Computed values

- cubic B1 H4 I7 In8 in F-43m, No. 216: r2SCAN+rVV10 atomic volume 32 Å³/atom